Calculated properties

- reaction MoH2Cp2* → MoH2(cyclo[CCHCHCHCH])(Cp)* + H* on Mo(110) precovered with 4.6 H per nm², supercell area of 1.75 nm²: optB88-vdW//rev-vdW-DF2 (remark: the same calculation in rev-vdW-DF2 missed its lab check on clean surfaces' barriers; the clean surface's value is doubtful) TS energy shift, covered minus clean surface, gas-referenced 0.12 eV
- [Ni(C$_{10}$H$_8$N$_2$)(H$_2$O)$_4$]²⁺ dissolved in water, octahedral, triplet, ligand bound by 2 ring N; ligand, in any protonation state: 2,2′-bipyridine: ωB97M-V/SMD//B3LYP-D4 with no outer waters Wiberg bond order between nickel and the coordinated ring nitrogen 0.23, Wiberg bond index between nickel and the aqua ligand 0.15
- C (Fd-3m), Se on C's site, charge +2, no free-carrier scattering, 1e20 defects/cm³: PBEsol (partly with r2SCAN force constants) + T-matrix and Boltzmann transport (remark: the same calculation in r2SCAN missed its lab check on dopants that give free carriers; from a small supercell, whose images affect the defect strongly) mean phonon-defect scattering rate τ⁻¹ at 4 THz from the mass perturbation V$_M$ alone 2.0 ns⁻¹, mean phonon-defect scattering rate τ⁻¹ at 6 THz from the mass perturbation V$_M$ alone 20 ns⁻¹, mean phonon-defect scattering rate τ⁻¹ at 8 THz from the mass perturbation V$_M$ alone 240 ns⁻¹, mean phonon-defect scattering rate τ⁻¹ at 12 THz from the mass perturbation V$_M$ alone 170 ns⁻¹, mean phonon-defect scattering rate τ⁻¹ at 16 THz from the mass perturbation V$_M$ alone 68 ns⁻¹, mean phonon-defect scattering rate τ⁻¹ at 24 THz from the mass perturbation V$_M$ alone 79 ns⁻¹
- atomic aluminum adsorbed on the Al-terminated (11$\bar{1}$) surface of CuAl in the C2/m structure, lowest-energy surface rearrangement found without enlarging the surface cell, lattice angle β = 125°: RPBE (remark: the same calculation in r2SCAN missed its lab check on pure metals' adatoms; another, rearranged cut of this plane is lower; this form of the face wouldn't be stable in equilibrium) E$_{m∥}$, migration barrier in the [1$\bar{1}$0] direction 0.69 eV
- two-atom system of uncharged Zr and Tl in free space, lowest electronic state found, relative to the separated-atom limit: scalar-relativistic ωB97M-V (remark: not checked against measurements; lacks spin-orbit coupling, which matters here) two-body interaction energy at 1.1 Å separation 180.9 eV, two-body interaction energy at 1.2 Å separation 119.7 eV, two-body interaction energy at 1.3 Å separation 80.63 eV, two-body interaction energy at 1.4 Å separation 54.94 eV, two-body interaction energy at 1.5 Å separation 37.69 eV, two-body interaction energy at 1.6 Å separation 25.83 eV
- H$_2$O$_2$ on OH/H-terminated Si(100)-(2×1), one of each per dimer, with the OH groups all on one side of the dimer row, coverage 0.85 per nm², reacted: split into 2 × OH (on Si), 1 O-O bond opened: HSE06-D3//r2SCAN+rVV10 (remark: not checked against measurements; other products may be lower) adsorption energy of the reacted state relative to the gas-phase molecule (negative if exothermic) -5.96 eV
- vitreous Si$_2$N$_2$O, one N2 molecule, lowest-energy site in one cell, centered 2.38 Å from the nearest atom of the pristine glass, shortest contact N–O 2.51 Å: r2SCAN on r2SCAN+rVV10 geometries (remark: not checked against measurements; a learned potential made the glass; for the intact gas, which may also react with the glass) energy of solution from the gas phase (negative if energetically favourable) 1.08 eV
- amorphous InGaZnO4 (cooled at 3 K/ps), O atom (bonded to 2 In, 1 Ga and 1 Zn; 3.42 Å from the defect) at an O vacancy (charge 0; the missing O was bonded to 1 Ga and 2 Zn; nearest metals Ga at 1.4 Å, Zn at 1.8 Å, Zn at 1.9 Å, Ga at 2.9 Å and Ga at 3.0 Å): r2SCAN meta-GGA (remark: not checked against measurements; a learned potential made the glass; with the core hole its sign may differ) O 1s binding energy shift without final-state effects, relative to the O average in the defect-free film 0.55 eV, initial-state O 1s core-level shift (CLS) from the same atom's binding energy in the pristine structure 0.08 eV
- C$_2$H$_6$* → 2 CH$_3$* on Cu(111): RPBE//rev-vdW-DF2 (remark: not checked against measurements) ΔE of reaction with adsorbates at infinite separation 1.65 eV
- reaction Ta((CH3)3CN)(N(CH3)2)2* → Ta((CH3)3CN)(N(CH3)2)* + N(CH3)2* on Si-terminated TaSi2(10-12): rev-vdW-DF2 (remark: this method puts whole depositions too far uphill) ΔE of reaction with adsorbates at infinite separation -0.66 eV
- atomic O adsorbed on bare rutile GeO2(110), coverage 0.93 per nm²: r2SCAN+rVV10 (remark: not checked against measurements; depends on the slab's thickness) energy of adsorption, negative when adsorption is favorable -1.72 eV, adsorption energy relative to ½ O$_2$ 1.11 eV
- bare TiN(100), bis(cyclopentadienyl)ruthenium adsorbed on a full inhibitor layer of pyridine (bound by pyridine → C5H4N* + ½ H2; 4.5 per nm²), less one molecule per cell,, 1.78 nm² cell: rev-vdW-DF2//r2SCAN+rVV10 (remark: not checked against measurements) energy of molecular adsorption, with negative values meaning bound -0.50 eV